First-principles data

[SevenNet-l3i5 (machine-learned potential)] cubic perovskite TiMgO3: lowest optical phonon at the zone centre (negative if imaginary) = -281.8 cm⁻¹
[PET-MAD-S 1.6 (machine-learned potential)] TaSiC2 (P6_3mc): lowest optical phonon at the zone centre (negative if imaginary) = 71.03 cm⁻¹